r2SCAN+rVV10 predicts that P63/mmc Tc(0001) on I4/mmm In(101), fit 4 has a work of separation of 2.80 J/m², a shortest distance across of 2.72 Å and a contact potential of 0.751 eV. r2SCAN+rVV10 with HSE06 band edges predicts that tetragonal ZrO2(100) on Ca2Al2O5(010) has a valence offset (film less substrate) of -0.493 eV and a conduction offset (film less substrate) of -0.0890 eV.